Calculated properties

Within r²SCAN+rVV10//rev-vdW-DF2, the reaction Rh(acac)(cod)* → Rh(cod)* + acac* on Rh(211) precovered with 7.9 NH per nm² (1.78 nm² cell, acac: acetylacetonate, cod: 1,5-cyclooctadiene) (remark: the same calculation in rev-vdW-DF2 missed its lab check on clean surfaces' barriers; the clean surface was searched harder than the layer; the slab's lower magnetic state isn't used; it binds differently on the clean surface) is found to have a transition-state energy relative to that on the clean surface, both referenced to the gas phase of 3.29 eV.

Within optB88-vdW//rev-vdW-DF2, Cl–H bond scission in HCl* to give Cl* and H* on Si-terminated tetragonal WSi2(112) in the presence of 7.2 preadsorbed N per nm² (1.24 nm² cell) (remark: the same calculation in rev-vdW-DF2 missed its lab check on clean surfaces' barriers; the saddle has no imaginary mode on a rigid slab; the surface itself rearranges) is found to have a transition-state energy relative to that on the clean surface, both referenced to the gas phase of -0.19 eV.

CH3CH(CH3)OH* dissociation to CH3CH(CH3)O* + H* on CH2CHCH2/Ir(111) with 2.9 CH2CHCH2 species/nm² (1.03 nm² cell) was studied in rev-vdW-DF2 (remark: this method missed its lab check on clean surfaces' barriers), where its transition-state energy relative to that on the clean surface, both referenced to the gas phase equals 0.10 eV.

the reaction HCOOH* → COOH* + H* on Ru(10-15) precovered with 0.6 cymene per nm² (1.69 nm² cell, cymene: p-cymene) was studied in optB88-vdW//rev-vdW-DF2 (remark: the same calculation in rev-vdW-DF2 missed its lab check on clean surfaces' barriers; the search may have missed a lower arrangement of the layer; the clean surface was searched harder than the layer; the clean surface's value is doubtful; the clean surface's cell may differ in width), where its transition-state energy relative to that on the clean surface, both referenced to the gas phase equals 0.14 eV.

Within rev-vdW-DF2, the reaction SiHCl3* → SiCl3* + H* on Ni/Si-terminated NiSi(111) precovered with 1.3 iPr-amd per nm² (1.54 nm² cell, iPr-amd: N,N'-diisopropylacetamidinate) (remark: this method missed its lab check on clean surfaces' barriers; the layer rearranges into a higher form than its reference, and a lower one may exist; the clean surface's cell may differ in width) is found to have a transition-state energy relative to that on the clean surface, both referenced to the gas phase of 0.16 eV.

Within r²SCAN+rVV10//rev-vdW-DF2, the elementary step TaI5* → TaI4* + I* on the Si termination of TaSi2(10-12) at 17.7 nm⁻² Ta precoverage (1.53 nm² cell) (remark: the same calculation in rev-vdW-DF2 missed its lab check on clean surfaces' barriers; the layer has a lower arrangement that the search missed; the surface itself rearranges; the clean surface was searched harder than the layer; only an estimate, as no saddle converged; a reactant or product has no intact minimum; the clean surface's value is doubtful) is found to have a transition-state energy relative to that on the clean surface, both referenced to the gas phase of -6.14 eV.

the reaction Mo(acac)3* + O* → Mo(acac)2* + CH3C(O)2CHC(CH3)O* on Mo(110) precovered with 6.8 O per nm² (1.75 nm² cell, acac: acetylacetonate) was studied in rev-vdW-DF2 (remark: this method missed its lab check on clean surfaces' barriers; a lower path, on which other bonds change too, may exist; the clean surface's cell may differ in width; the clean surface's value is doubtful), where its transition-state energy relative to that on the clean surface, both referenced to the gas phase equals 1.97 eV.

the reaction H2* → 2 H* on Ru/Si-terminated CsCl-type RuSi(110) precovered with 6.2 P per nm² (0.97 nm² cell) was studied in rev-vdW-DF2 (remark: this method missed its lab check on clean surfaces' barriers; it binds differently on the clean surface), where its transition-state energy relative to that on the clean surface, both referenced to the gas phase equals 0.88 eV.

Within rev-vdW-DF2, the elementary step SiHI2* → SiI2* + H* on the Si termination of Mo3Si(110) at 4.4 nm⁻² Cl precoverage (1.35 nm² cell) (remark: this method missed its lab check on clean surfaces' barriers; the clean surface's value is doubtful) is found to have a transition-state energy relative to that on the clean surface, both referenced to the gas phase of -0.30 eV.

the reaction Ti(N(CH3)2)2Cl2* → Ti(N(CH3)2)2Cl* + Cl* on Al-terminated γ-TiAl(110) precovered with 7.3 Cl per nm² (1.37 nm² cell) was studied in optB88-vdW//rev-vdW-DF2 (remark: the same calculation in rev-vdW-DF2 missed its lab check on clean surfaces' barriers; the layer has a lower arrangement that the search missed; the saddle has no imaginary mode on a rigid slab; the surface itself rearranges; counts from the reactant's rearranged layer; the top may be too high, as its layer is in a higher form than the reactant's; the search may have missed a lower arrangement of the layer; may include a further rebuilding of the surface; the layer is metastable; it binds differently on the clean surface), where its transition-state energy relative to that on the clean surface, both referenced to the gas phase equals 1.43 eV.

the reaction Sc(Me-amd)Cp2* → Sc(CH3NC(CH3)NCH2)Cp2* + H* on Al/Sc-terminated Al3Sc(111) precovered with 3.4 C2H5 per nm² (2.03 nm² cell, Me-amd: N,N'-dimethylacetamidinate) was studied in RPBE//rev-vdW-DF2 (remark: it binds differently on the clean surface), where its transition-state energy relative to that on the clean surface, both referenced to the gas phase equals 0.83 eV.

Within RPBE//rev-vdW-DF2, SiH2Cl2* → SiH2Cl* + Cl* on CoSi(100) (Co/Si-terminated) with 0.6 nm⁻² of preadsorbed 1,4-diisopropyl-1,4-diazabutadiene (1.56 nm² cell, iPr-dad: 1,4-diisopropyl-1,4-diazabutadiene) (remark: the barrier may be far too high, as the path may not begin at the reactant's lowest pose; the clean surface's value is doubtful; the clean surface's cell may differ in width) is found to have a transition-state energy relative to that on the clean surface, both referenced to the gas phase of 0.15 eV.

the reaction Al(CH3)2Cl* → Al(CH3)Cl* + CH3* on Al-terminated θ-CuAl2(001) precovered with 2.2 dmap per nm² (1.83 nm² cell, dmap: 1-dimethylamino-2-propoxide) was studied in rev-vdW-DF2 (remark: this method missed its lab check on clean surfaces' barriers; the surface itself rearranges; the layer rearranges into a higher form than its reference, and a lower one may exist; getting through the layer probably has a higher barrier; it binds differently on the clean surface; the clean surface's cell may differ in width), where its transition-state energy relative to that on the clean surface, both referenced to the gas phase equals 0.39 eV.

the reaction Si3H8* → SiH3SiH2SiH2* + H* on Si-terminated IrSi(011) (axes b < a < c) precovered with 8.9 Cl per nm² (1.57 nm² cell) was studied in r²SCAN+rVV10//rev-vdW-DF2 (remark: the same calculation in rev-vdW-DF2 missed its lab check on clean surfaces' barriers; the saddle has no imaginary mode on a rigid slab; DFT didn't follow the whole path; it binds differently on the clean surface; the clean surface's value is doubtful), where its transition-state energy relative to that on the clean surface, both referenced to the gas phase equals 0.65 eV.

Within optB88-vdW//rev-vdW-DF2, the elementary step Si2Cl6* → SiCl2SiCl3* + Cl* on the Si-terminated (10-12) surface of NbSi2 at a preadsorbed Si coverage of 13.7 nm⁻² (1.53 nm² cell) (remark: the same calculation in rev-vdW-DF2 missed its lab check on clean surfaces' barriers; the layer has a lower arrangement that the search missed; it binds differently on the clean surface) is found to have a transition-state energy relative to that on the clean surface, both referenced to the gas phase of -0.22 eV.

Within RPBE//rev-vdW-DF2, the reaction H2* → 2 H* on Si-terminated C54-TiSi2(111) precovered with 17.6 H per nm² (1.36 nm² cell) (remark: the layer has a lower arrangement that the search missed; the barrier may be too high, as the path starts above the reactants' lowest state; the surface itself rearranges; the layer rearranges into a higher form than its reference, and a lower one may exist; the search may have missed a lower arrangement of the layer; may include a further rebuilding of the surface; DFT didn't follow the whole path; it binds differently on the clean surface) is found to have a transition-state energy relative to that on the clean surface, both referenced to the gas phase of 0.30 eV.